First-principles data

Within HSE06 hybrid DFT, the Rh<sub>2</sub>Ni<sub>3</sub> (10-11) surface (R-3m) (8.9-Å-thick slab) (remark: doubtful: the run may have ended in a false, metastable or unconverged electronic or spin state) is found to have a DOS within ~0.2 eV of E<sub>F</sub> of 0.402 states/eV per atom, a spin polarization near the Fermi level of -15.66 % and a largest on-site spin moment of 1.274 μ_B.